formula	symmetry	functional	relative energy vs. I41/amd ordering [meV per atom]
Pb2STe	C2/m, no. 12	r2SCAN meta-GGA	-33.07
Cd2SSe	C2/m, no. 12	SevenNet-0 (machine-learned potential)	3.304
NaBiS2	Pmmn	PET-MAD-S 1.6+D3(BJ) (machine-learned potential)	-6.199